Computed values

At the DD-PBE0 + transition-state theory with r2SCAN prefactors level, an O vacancy in amorphous In-Ga-Zn oxide (In:Ga:Zn = 1:3:2) (168-atom sample no. 5) (remark: a learned potential made the glass; not checked against measurements) shows a trap-limited defect diffusivity at 100 °C as log10(D in cm²/s), E$_F$ at the CBM, trapping in charge state 0 of -39.0, a trap-limited defect diffusivity at 200 °C as log10(D in cm²/s), E$_F$ at the CBM, trapping in charge state 0 of -30.8, a trap-limited defect diffusivity at 300 °C as log10(D in cm²/s), E$_F$ at the CBM, trapping in charge state 0 of -25.5 and a trap-limited defect diffusivity at 400 °C as log10(D in cm²/s), E$_F$ at the CBM, trapping in charge state 0 of -21.7. At the HSE level, an Y atom occupying a Si lattice site (YSi) in zinc-blende GeSi in F$\bar{4}$3m (with the pure elements as reservoirs) (remark: a hybrid suits this metal reservoir poorly; not checked against measurements) shows a formation energy with the Fermi level at midgap of 1.77 eV, a preferred defect charge q with the electron chemical potential at mid-gap of -1 e and a defect formation energy at the valence band maximum (q = -1) of 2.31 eV. According to rev-vdW-DF2, Hf_Si in NbSi$_2$(10$\bar{1}$2) (Si termination, depth 4.1 Å) (remark: this method missed its lab check on pure metals) has a formation energy of substitutional Hf on the Si site (referenced to the elemental solids) of 1.45 eV. According to optB88-vdW//rev-vdW-DF2, the (001) facet of monoclinic AlCu in C2/m (outer planes as cut: Al/Cu/Cu/Al2Cu at depths of 0.0/1.2/1.3/2.6 Å, axes: 12.1 × 4.1 × 6.9 Å) (remark: not checked against measurements) has a γ$_{surf}$ (at mid-range chemical potentials) of 1.72 J m⁻². According to r²SCAN, wurtzite-structure GaN containing 12.5 at.% lithium and 12.5 at.% tantalum relative to total cations (stress-free, one quasi-random Ga36Li6Ta6N48 cell, single domain) (remark: not checked against measurements) has an elastic stiffness coefficient c11 (Voigt notation) of 278 GPa, an elastic stiffness coefficient c12 (Voigt notation) of 124 GPa, an elastic stiffness coefficient c13 (Voigt notation) of 87 GPa, an elastic stiffness coefficient c33 (Voigt notation) of 218 GPa and an elastic stiffness coefficient c44 (Voigt notation) of 82 GPa. At the ωB97M-V//ωB97X-D3(BJ) level, gaseous AuI2⁺ (cation of: gold diiodide) (remark: a ground state's spin is unsure) shows a spin degeneracy of the electronic ground state of 3. According to PBEsol (partly with r2SCAN force constants) + T-matrix and Boltzmann transport, P on Al's site in α-Al2O3 in R-3c (charge +2, no free-carrier scattering, 1e20 defects/cm³, averaged over directions) (remark: the same calculation in r2SCAN missed its lab check on dopants that give free carriers; the defect's scattering is probably a little low) has a 200 K lattice thermal conductivity of 59.6 W/m·K, a 400 K lattice thermal conductivity of 23.1 W/m·K and a 600 K lattice thermal conductivity of 15.1 W/m·K. At the GGA-PBEsol level, wurtzite-structure GaN containing 4.17 at.% lithium and 8.33 at.% silicon relative to total cations (stress-free, one quasi-random Ga42Si4Li2N48 cell) (remark: not checked against measurements) shows an a-axis lattice constant of 3.164 Å and a c of 5.147 Å. According to r²SCAN, an ordered alloy with Si on 1 of 8 Ga sites in GaAs in F-43m (neutral Ga7SiAs8 cell of symmetry F-43m, in tension along [111], other stresses relaxed) (remark: not checked against measurements; earlier instabilities weren't tested) has an ideal tensile strength (first maximum of the true stress) of 11.8 GPa, an engineering strain corresponding to the ideal tensile strength of 17.5 % and a solute-induced relative change in the host's ideal strength in tension of -10.1 %. According to r²SCAN, a Zn atom (bonded to 3 O; 3.60 Å from the defect) at an O vacancy holding one H (charge -1; as H on metal; the missing O was bonded to 2 In and 1 Zn; nearest metals In at 1.4 Å, In at 2.4 Å, Zn at 2.6 Å, Ga at 3.1 Å and In at 3.7 Å) in a-InGaZnO$_4$ (low density, 4.75 g/cc) (remark: not checked against measurements; a learned potential made the glass; metals trap two of the electrons, and in HSE06 such forms are almost never as stable as charge +1; without the cell's charged background, about 0.2 eV higher per unit of positive charge; with the core hole its sign may differ) has a Zn 1s BE shift (initial state only) vs. mean Zn BE of the defect-free film of 0.12 eV and an initial-state Zn 1s core-level binding energy shift relative to the same atom in the defect-free structure of 0.03 eV. At the r2SCAN+rVV10 level, the 2-cation-layer free-standing (0001) slab of hexagonal wurtzite GaN (P63mc) (2×2 cell, with 3 × (F⁻ added on the positive face and H⁺ added on the negative face) per 35 Å² cell) (remark: not checked against measurements) shows an effective CN in cation plane 1, counted from the surface toward which the polarization points of 4.3 and an effective CN in cation plane 2, counted from the surface toward which the polarization points of 3.9. At the GGA-PBEsol level, wz-Al$_{0.75}$Sc$_{0.25}$N with O impurities on 12.5% of anion lattice sites, compensated by vacancies on 4.17% of cation lattice sites (stress-free, one quasi-random Al34Sc12N42O6 cell) shows a clamped static relative permittivity perpendicular to the c axis of 9.24 and a low-frequency dielectric constant for E ∥ c, clamped cell of 12.45.